formula; symmetry; method; lattice constant a [Å]; lattice constant c [Å]; density [g/cm³]; mean distance to the nearest neighbour [Å]
SnSc5Se4; I4/m; r²SCAN; 8.791; 5.573; 5.085; 2.757